Q: What does r2SCAN+D3(BJ) give for In3GaTeSeS2 (Pm) (remark: doubtful: it includes the strain energy of another functional's geometry)?
A: The energy of mixing from In3GaTeS3 and In3GaTeSe3 in the Pm structure is -3.856 meV/atom.